Computed values

Crystal & Symmetry & Case & Method & Remark & Result \\
\hline
RhNiAgIn3 & Amm2 & -2% biaxial strain in the (001) plane & BEEF-vdW & doubtful & energy relative to the unstrained cell 7.455 meV/atom \\
Ti2Sn & P63/mmc & +1.2% biaxial strain in the (10-10) plane & PET-OMat-S (machine-learned potential) & - & energy relative to the unstrained cell 3.217 meV/atom; mean in-plane stress, positive in tension 2.275 GPa \\
CsRb2CdF5 & Immm & -2.25% biaxial strain in the (100) plane & r²SCAN & - & energy relative to the unstrained cell 6.350 meV/atom; mean in-plane stress, positive in tension -1.988 GPa \\
MoPt2Se5Te & Cm & -0.75% uniaxial strain along [010] & rev-vdW-DF2 & - & energy relative to the unstrained cell 0.409 meV/atom; uniaxial stress, positive in tension -0.732 GPa \\